DFT results

When Nb2Mo2VCr3C4 [I4mm] is calculated with rVV10 (remark: doubtful: it includes the strain energy of another functional's geometry), the energy of mixing ΔE_mix (reference states: NbMoCr2C2 and NbMoV2C2, both in space group P4mm) is -12.88 meV/atom.
When NbMoVCrC2 [P4mm] is calculated with TPSS (remark: doubtful: it includes the strain energy of another functional's geometry), the energy of mixing ΔE_mix (reference states: NbMoCr2C2 and NbMoV2C2, both in space group P4mm) is -27.56 meV/atom.